| compound | system | functional | remark | result |
|---|---|---|---|---|
| amorphous SiO2 surface with 4.1 OH groups per nm² | band of the symmetric C-H stretch of CH3 bonded to O (2 modes per cell) at the reacting site after the step O-H* + Si(nPr)(OMe)3 → O-Si(nPr)(OMe)2* + MeOH, 1.5 nm² supercell | r2SCAN+rVV10 | such values missed their lab check in r2SCAN+rVV10; one small patch, and a learned potential made the glass; the product may have lower forms | harmonic wavenumber (intensity-weighted mean) 3010 cm-1; anharmonic wavenumber (Morse estimate) 2880 cm-1; harmonic wavenumber with D in place of H 2156 cm-1 |
| zb-Al0.83Sc0.17N:In with In on 8.33% of cation sites | relaxed lattice parameters and positions (zero stress), one Al36Sc8In4N48 SQS, no configurational averaging | r2SCAN+rVV10 | - | effective coordination number of Al 4.0; mean bond length of Al 1.905 Å; effective coordination number of Sc 4.0; mean bond length of Sc 2.066 Å; effective coordination number of In 4.0; mean bond length of In 2.124 Å |